GGA-PBEsol predicts that Te substituting for P (site 4 of 6) in Al4P3As (R3m) (5.56% Te) (remark: doubtful: the moment doesn't fit the electron count, so bands are partly filled on this k-mesh) has a cell spin magnetic moment of 0.556 μ_B and a largest local spin magnetic moment μ_spin of 0.009 μ_B. r2SCAN+rVV10 predicts that L10 PdNi (P4/mmm, tetragonal) has a total magnetic moment per atom of 0.6 μ_B/atom. r2SCAN+D3(BJ)-ATM predicts that monoclinic TaWS4 (Cm, monoclinic) has a N(E) within ~0.2 eV of E_F of 0.352 states/eV per atom. PET-OMat-S (machine-learned potential) predicts that the (1 0 0) facet of orthorhombic TiMnSi2 (Pmn21, orthorhombic) (5.6 Å thick film) has a γ_surf of 1.7 J m⁻². SevenNet-0 (machine-learned potential) gives neutral Vac_Mo (site 1 of 3) in trigonal WMo3Se2Te6 (P3m1, trigonal) (36-atom simulation cell, with respect to the elemental phases) (remark: doubtful: it includes the strain energy of another functional's geometry) a defect formation energy of 2.3 eV. GGA-PBE gives the (1 1 1) facet of cubic Co (cobalt) (Fm-3m, cubic) (4.0 Å thick film) (remark: doubtful: it includes the strain energy of another functional's geometry) a γ_surf of 2.1 J m⁻². Experiment gives Co (Fm-3m) a mean surface energy of 1.95 J/m² (solid-vapour, near melting point). GGA-PBEsol predicts that Sc_La in orthorhombic LaYAl2O6 (Imm2, orthorhombic) (1 out of 4) has a unit-cell parameter a of 5.256 Å, a lattice parameter b of 7.461 Å, a unit cell dimension c of 5.280 Å, a ⟨d⟩ from the doped site to its 12 NNs of 2.593 Å and a volumetric strain based on volume per atom of -1.441 %. LDA+U predicts that orthorhombic MnS (manganese sulfide) (Cmc21, orthorhombic) has a largest local spin magnetic moment μ_spin of 4.392 μ_B. As measured, MnS (α, Fm-3m) has an ordered moment of 5 μB (for Mn, 4.2 K).